Computed values

When Au6Y2Ca [#191] is calculated with r²SCAN, the shear modulus is 13.0 GPa, the E-modulus is 37.3 GPa, the Poisson's ratio ν is 0.43, the theoretical density is 11.8 g/cm^3, the bulk modulus is 77.2 GPa and the universal elastic anisotropy index is 6.9.
When RhTa2Zr [#99] is calculated with r²SCAN, the shear modulus is 61.0 GPa, the E-modulus is 165 GPa, the Poisson's ratio ν is 0.35, the theoretical density is 13 g/cm^3, the bulk modulus is 186 GPa and the universal elastic anisotropy index is 0.82.
We ran r²SCAN on Ir6Sr4O19 [#197] and found that its shear modulus is 37.0 GPa, its E-modulus is 100 GPa, its Poisson's ratio ν is 0.35, its theoretical density is 7.53 g/cm^3, its bulk modulus is 112 GPa and its universal elastic anisotropy index is 2.2.
We ran r²SCAN on CuSr4 [#221] and found that its shear modulus is 7.3 GPa, its E-modulus is 19.1 GPa, its Poisson's ratio ν is 0.31, its theoretical density is 2.93 g/cm^3, its bulk modulus is 17.0 GPa and its universal elastic anisotropy index is 0.98.
When La2NiRuO6 [P21/c] is calculated with r2SCAN+U, the shear modulus is 53.1 GPa, the E-modulus is 144 GPa, the Poisson's ratio ν is 0.36, the theoretical density is 7.19 g/cm^3, the bulk modulus is 164 GPa and the universal elastic anisotropy index is 0.49.
We ran r²SCAN on BiLaO4 [#14] and found that its shear modulus is 54.8 GPa, its E-modulus is 143 GPa, its Poisson's ratio ν is 0.31, its theoretical density is 7.64 g/cm^3, its bulk modulus is 124 GPa and its universal elastic anisotropy index is 0.39.
We ran r²SCAN on Ga4Cu3NiY2 [#115] and found that its shear modulus is 43.6 GPa, its E-modulus is 115 GPa, its Poisson's ratio ν is 0.32, its theoretical density is 7.07 g/cm^3, its bulk modulus is 108 GPa and its universal elastic anisotropy index is 0.23.
We ran r²SCAN on ScMg2TiCu4 [P4/mmm] and found that its shear modulus is 49.7 GPa, its E-modulus is 128 GPa, its Poisson's ratio ν is 0.28, its theoretical density is 5.41 g/cm^3, its bulk modulus is 98.0 GPa and its universal elastic anisotropy index is 0.88.